In2TeSe (space group P-6m2); the study of doping limits (r²SCAN+rVV10, against HSE06's band edges); n-type doping limit below the conduction-band bottom: -0.88 eV; p-type doping limit above the valence-band top: -0.39 eV; higher doping limit: -0.39 eV
w-BN(10-10); r²SCAN+rVV10; ionization potential: 6.7 eV
La4Gd12Al16O47 (space group Pm); hybrid DFT (HSE06); calculated band gap: 2.9 eV
Ba2Bi (space group I4/mmm); r²SCAN+rVV10; energy of formation: -1.0 eV per atom